Calculated properties

formula, space group, case, method, remark, Bader charge on Cd for defect charge state q = +1 [e], Bader charge on Cd for defect charge state q = -1 [e], Bader charge on Cd for defect charge state q = -3 [e]
Dy2O3, Ia-3, "Cd on Dy's site, on the 8a site with 6 O neighbours at a mean 2.28 Å", r2SCAN meta-GGA, this charge state isn't settled, 1.39, 1.28, 0.13